First-principles data

compound  functional  remark  nearest Ta neighbor distance in the transition-state geometry of the most favorable hop [angstrom]  Δz from the clean surface's topmost atom, at the saddle point of the hop with the lowest activation energy [angstrom]  q_Bader(TS), lowest-barrier hop [e]  Hirshfeld spin moment (absolute value) of the diffusing adatom at the top of the lowest hopping barrier [μB]
a single Co adatom on Ta(110) with In in a quarter of its top layer  r2SCAN+rVV10  functionals disagree on its spin; the added element's arrangement is assumed  2.37  1.55  -0.20  2.03